DFT results

At the DFT-r2SCAN level, RbTlIn2Cl4 (P2/m, #10) (+2.4% biaxial strain in the (010) plane) shows a lattice constant a of 8.093 Å, a lattice constant b of 4.450 Å, a lattice constant c of 8.098 Å, a density of 3.994 g/cm³, a mean distance to the nearest neighbour of 3.216 Å and a shortest distance from In to its first shell of neighbours of 3.196 Å. At the DFT-r2SCAN level, BaCu2Al (C2/m, #12) shows a lattice constant a of 7.495 Å, a lattice constant b of 4.329 Å, a lattice constant c of 6.180 Å, a density of 5.279 g/cm³, a mean distance to the nearest neighbour of 2.663 Å and a mean distance from Ba to its 14 nearest neighbours of 3.588 Å. At the r2SCAN+D3(BJ) level, Hf2SnSSe5 (P3m1, #156) shows a lattice constant a of 3.754 Å, a lattice constant c of 18.54 Å, a density of 6.624 g/cm³, a mean distance to the nearest neighbour of 2.652 Å, a shortest distance from Sn to its first shell of neighbours of 2.691 Å and a longest distance from Sn to its first shell of neighbours of 2.691 Å. According to DFT-r2SCAN, BiGaO3 (Cm, #8) (at 12 GPa) (remark: doubtful: the cell may not be fully relaxed) has a lattice constant a of 5.134 Å, a lattice constant b of 5.134 Å, a mean distance to the nearest neighbour of 1.942 Å and a longest distance from O to its first shell of neighbours of 1.910 Å. At the DFT-r2SCAN level, In2GaAl2Sb5 (R3m) (at 1 GPa) shows a lattice constant a of 4.438 Å, a lattice constant c of 54.47 Å, a density of 5.158 g/cm³, a mean distance to the nearest neighbour of 2.692 Å, a shortest distance from Ga to its first shell of neighbours of 2.650 Å and a longest distance from Ga to its first shell of neighbours of 2.695 Å. At the DFT-r2SCAN level, Cu2MgGeSSe3 (Cm, #8) (at 2 GPa) shows a lattice constant a of 7.911 Å, a lattice constant b of 7.922 Å, a lattice constant c of 6.666 Å, a density of 4.847 g/cm³, a mean distance to the nearest neighbour of 2.321 Å and a mean distance from the Mg site to its 4 nearest neighbours of 2.532 Å. At the DFT-HSE06 level, BaAg2SiS2Te2 (C2) shows a lattice constant a of 9.901 Å, a lattice constant b of 8.392 Å, a lattice constant c of 7.159 Å, a density of 5.177 g/cm³, a mean distance to the nearest neighbour of 2.498 Å and a β of the conventional cell of 130.9 °. According to DFT-r2SCAN, TiNbNi2Zn2 (P-3m1, #164) has a lattice constant a of 4.254 Å, a lattice constant c of 5.114 Å, a density of 8.058 g/cm³, a mean distance to the nearest neighbour of 2.490 Å, a shortest distance from Zn to its first shell of neighbours of 2.457 Å and a longest distance from Zn to its first shell of neighbours of 2.788 Å. At the DFT-r2SCAN level, Al5P4Sb (R3m) (+1% biaxial strain in the (0001) plane) shows a lattice constant a of 4.002 Å, a lattice constant c of 48.52 Å, a density of 2.817 g/cm³, a mean distance to the nearest neighbour of 2.396 Å, a shortest distance from Sb to its first shell of neighbours of 2.562 Å and a longest distance from Sb to its first shell of neighbours of 2.653 Å. According to DFT-r2SCAN, TiTa2NbC4 (Pmm2) has a lattice constant a of 3.137 Å, a lattice constant b of 4.441 Å, a lattice constant c of 6.273 Å, a density of 10.46 g/cm³ and a mean distance to the nearest neighbour of 2.204 Å. According to DFT-r2SCAN, ordered In0.6Al0.4P0.2Sb0.8 (R3m, #160) has a lattice constant a of 4.438 Å, a lattice constant c of 54.26 Å, a density of 4.932 g/cm³, a mean distance to the nearest neighbour of 2.645 Å, a shortest distance from P to its first shell of neighbours of 2.366 Å and a longest distance from P to its first shell of neighbours of 2.668 Å. At the DFT-PBEsol level, CaPtAl (P-62m, #189) shows a lattice constant a of 6.828 Å, a lattice constant c of 4.301 Å, a density of 7.520 g/cm³ and a mean distance to the nearest neighbour of 2.733 Å. At the DFT-r2SCAN level, WMo2 (Fmmm) shows a lattice constant a of 4.456 Å, a lattice constant b of 4.467 Å, a lattice constant c of 9.480 Å, a density of 13.22 g/cm³, a mean distance to the nearest neighbour of 2.731 Å and a mean distance from Mo to its 14 nearest neighbours of 2.915 Å. According to DFT-r2SCAN, ordered ZnS0.8Se0.2 (Imm2, #44) has a lattice constant a of 3.849 Å, a lattice constant b of 19.26 Å, a lattice constant c of 5.441 Å, a density of 4.399 g/cm³ and a mean distance to the nearest neighbour of 2.343 Å. At the DFT-r2SCAN level, Al3P2As (C222, #21) (at 4.5 GPa) shows a lattice constant a of 5.452 Å, a lattice constant b of 16.35 Å, a lattice constant c of 5.452 Å, a density of 2.976 g/cm³, a mean distance to the nearest neighbour of 2.349 Å and a shortest distance from P to its first shell of neighbours of 2.338 Å. At the DFT-r2SCAN level, NaAuC2 (C2/m, #12) shows a lattice constant a of 5.271 Å, a lattice constant b of 5.271 Å, a lattice constant c of 5.201 Å, a density of 5.607 g/cm³, a mean distance to the nearest neighbour of 1.791 Å and a mean distance from Na to its 8 nearest neighbours of 2.707 Å.